Calculated properties

Compound, System, Functional, Remark, r(Si···I) of the scissile bond in the transition structure [angstrom], "Magnitude of the imaginary vibrational wavenumber at the saddle point, slab kept rigid [cm⁻¹]", Transition-state net Bader charge of the adsorbate [e], "ZPE correction to Ea,fwd [eV]"
surface dissociation step SiF2I* + * → SiF2* + I* on Co/Si-terminated CoSi2(110), -, rev-vdW-DF2, -, 3.63, 28, -0.10, -0.01
the reaction SiICH2CHCH2* → SiCH2CHCH2* + I* on Ni/Si-terminated NiSi(010) (axes b < a < c), -, rev-vdW-DF2, -, 3.48, 13, -1.30, -0.01
dissociation of SiH2I2* into SiH2I* and I* on the Si-terminated (112) surface of tetragonal WSi2 precovered with 14.5 Si/nm², surface cell area 1.24 nm², rev-vdW-DF2, "the barrier may be far too high, as the path may not begin at the reactant's lowest pose; the search may have missed a lower arrangement of the layer", 2.56, 69, -0.01, -0.01
iodine loss from adsorbed SiBr2I (SiBr2I* → SiBr2* + I*) on the Mo/Si-terminated (110) slab of tetragonal MoSi2, -, rev-vdW-DF2, further bonds break past the saddle, 3.81, 21, -0.63, 0.00